r²SCAN+SOC run on ordered Hg₀.₇₅Mg₀.₂₅Se₀.₂₅Te₀.₇₅ (Pmm2) finished: energy of formation = -0.43 eV per atom
r²SCAN+D3(BJ) run on In5PAs4 (I-4m2) finished: energy of formation = -0.36 eV per atom
PBEsol run on SnGe₅ (Imm2) finished: energy of formation = 0.02 eV per atom
PBEsol run on ordered In₀.₂₅Ga₀.₇₅Sb (Pm) finished: energy of formation = -0.09 eV per atom
SCAN run on Sr₃SSe₂ (Immm) (remark: doubtful: it includes the strain energy of another functional's geometry) finished: energy of formation = -2.38 eV per atom
PBEsol run on BaPbLu₄O₈ (Amm2) finished: energy of formation = -3.06 eV per atom
PET-OMat-S+D3(BJ) (machine-learned potential) run on ordered Al₀.₆Ga₀.₂In₀.₂N (Imm2) finished: energy of formation = -0.74 eV per atom
PBEsol run on Nb3Cu2AuZn6 (Cmmm) finished: energy of formation = -0.12 eV per atom
N12 run on Ba₂SrAs₂ (P3̄m1) finished: energy of formation = -0.84 eV per atom
WC run on ordered GaP₀.₂₅As₀.₂₅Sb₀.₅ (P4̄m2) finished: energy of formation = -0.18 eV per atom
PBEsol run on Ge4SSeTe2 (R3m) finished: energy of formation = 0.01 eV per atom
optB88-vdW run on ordered Ta₀.₅Nb₀.₅AsP (P1̄) (remark: doubtful: it includes the strain energy of another functional's geometry) finished: energy of formation = -0.57 eV per atom
PET-OMat-S (machine-learned potential) run on NiCo₂Ge₂ (P3m1) finished: energy of formation = -0.16 eV per atom
PET-OMat-S (machine-learned potential) run on ordered Sc₃Au₂Al₀.₅In₀.₅ (I4/mmm) finished: energy of formation = -0.69 eV per atom
HSE06 run on ZnGeSe3 (R-3) finished: energy of formation = -0.32 eV per atom
RPA@r²SCAN run on CaVO2H (P4/mmm) (remark: not the ground state; doubtful) finished: energy of formation = -2.09 eV per atom
PBEsol run on V₄C₃ (Cmmm) (remark: doubtful: two programs disagree under PBEsol) finished: energy of formation = -0.58 eV per atom
PBEsol run on PdHgS₂ (P3m1) finished: energy of formation = -0.18 eV per atom
r²SCAN+D3(BJ) run on AgGaSiSe₄ (I4̄) (remark: doubtful: it includes the strain energy of another functional's geometry) finished: energy of formation = -0.52 eV per atom
r²SCAN+SOC run on Hf₂Mo₂CN₂ (Imm2) finished: energy of formation = -0.82 eV per atom
MS2 run on YZrB₄ (Immm) (remark: doubtful: it includes the strain energy of another functional's geometry) finished: energy of formation = -0.80 eV per atom
TM run on Ga₄NP₂Sb (P4̄m2) finished: energy of formation = -0.12 eV per atom
SevenNet-l3i5 (machine-learned potential) run on ZrOsSi (P-62m) finished: energy of formation = -0.84 eV per atom
RPA@r²SCAN run on Rh₂ZnAl (P4/mmm) finished: energy of formation = -0.82 eV per atom